DFT results

rev-vdW-DF2 predicts that tetragonal NOClF$_4$ (I4cm, tetragonal) (at p = 0.5 GPa) has a volume of 13.8 Å³/atom.
WC gives Ni8PdAuSn2 (P-1) (at 2.5 GPa) a calculated band gap of 0.00 eV.
PET-MAD-S 1.6 (machine-learned potential) predicts that monoclinic HgAu$_2$SiSe$_3$Te (Cm, monoclinic) (remark: doubtful: it relaxed to a cell whose proportions differ from the given one's by over 8%) has a shear modulus (Hill average) of 11.00 GPa, a Young's modulus (Hill average) of 28.86 GPa, a Poisson's ratio (Hill average) of 0.312, a longitudinal speed of sound in a polycrystal of 2.294 km/s, a transverse speed of sound in a polycrystal of 1.199 km/s and an elastic Debye temperature of 133.5 K.
hybrid DFT (HSE06) gives Hg2Mg3SSe4 (R3m) (+0.8% uniaxial strain along [0001]) a lattice constant a of 4.232 Å, a lattice constant c of 52.07 Å, a density of 5.069 g/cm³, a mean distance to the nearest neighbour of 2.569 Å, a shortest distance from S to its first shell of neighbours of 2.454 Å and a longest distance from S to its first shell of neighbours of 2.584 Å.
DD-r2SCANH gives thiourea (CH4N2S) phase VI (Pnma) a calculated band gap of 6.03 eV.
hybrid DFT (HSE06) gives cubic AlPtTcTi (F$\bar{4}$3m, cubic) (remark: doubtful: it includes the strain energy of another functional's geometry) a formation energy of -1.09 eV/atom.
mBEEF gives RbBeSb (P63/mmc) a calculated smallest direct gap of 1.469 eV.
B1WC gives trigonal Bi$_4$Cu$_2$Mg$_2$Ba$_3$ (P$\bar{3}$m1, trigonal) (-1% (0001) biaxial strain) a calculated smallest direct gap of 0.654 eV.
hybrid DFT (HSE06) predicts that rhombohedral InB$_4$P$_3$Sb$_2$ (R3m, rhombohedral) (remark: doubtful: it includes the strain energy of another functional's geometry) has a formation energy of 0.13 eV/atom.
optB88-vdW predicts that HfZr2S2Te4 (Cm) has a density of states within about 0.2 eV of the Fermi level of 0.212 states/eV per atom.
DFT (r2SCAN) predicts that orthorhombic NbBiO$_4$ (Cmc2$_1$, orthorhombic) (+1.5% (001) biaxial strain) has a mean electron effective mass of 0.99 m_e.
r2SCAN+D3(BJ) predicts that triclinic C$_3$H$_7$SbO$_2$ (P$\bar{1}$, triclinic) has a volume of 11.6 Å³/atom.
DFT (r2SCAN) gives monoclinic NiCoZr$_2$Si$_2$ (C2/m, monoclinic) a shortest distance from Co to its first shell of neighbours of 2.321 Å and a longest distance from Co to its first shell of neighbours of 2.545 Å.
hybrid DFT (HSE06) gives orthorhombic La$_3$S$_4$ (Cmmm, orthorhombic) a density of states within about 0.2 eV of the Fermi level of 0.242 states/eV per atom.
hybrid DFT (HSE06) predicts that rhombohedral TiZrMg$_2$O$_6$ (R3, rhombohedral) (+2.4% (11$\bar{2}$0) biaxial strain) has a calculated smallest direct gap of 5.166 eV.
PET-OMat-S (machine-learned potential) gives trigonal Mg$_2$Hg$_2$SeTe$_3$ (P3m1, trigonal) a lowest optical phonon at the zone centre (negative if imaginary) of 20.64 cm⁻¹.